1. Ta2TiCN2 (Pm, No. 6): TPSS (remark: doubtful: it includes the strain energy of another functional's geometry) formation energy -0.93 eV per atom
2. PdCuSnBi (P3m1, No. 156): PET-MAD-S 1.6 (machine-learned potential) formation energy -0.17 eV per atom
3. CdCl2, 2D form, bilayer, 0° twist, Cl atop Cl: r2SCAN+D3(BJ) binding energy of the two layers 0.111 J/m²
4. PtTe, 2D form, bilayer, 0° twist, Te atop Te: WC density of states within about 0.2 eV of the Fermi level 0.550 states/eV per atom